CsYCdBr6 [#149] by DFT-PBEsol (remark: doubtful) => hole conductivity effective mass (directional harmonic mean) 3.666 m0
ordered MgAl0.5Ga1.5O4 [#166] by DFT-r2SCAN => hole conductivity effective mass (directional harmonic mean) 1.425 m0, isotropic shear modulus μ (Hill approximation) 90.69 GPa, Young's modulus E in the Hill approximation 234.9 GPa, mixing enthalpy with respect to Fd-3m MgAl2O4 and Fd-3m MgGa2O4 6.284 meV atom⁻¹, Poisson's ratio from the Hill-averaged bulk and shear moduli 0.295, longitudinal acoustic velocity (polycrystalline average) 8.044 km s⁻¹
ordered In0.6Al0.4P0.2As0.8 [#44] by r2SCAN+D3(BJ) => hole conductivity effective mass (directional harmonic mean) 0.182 m0
Li6Be3Si2Ge [#44] by WC (remark: doubtful: the gap is so narrow that the bands may be inverted) => hole conductivity effective mass (directional harmonic mean) 0.115 m0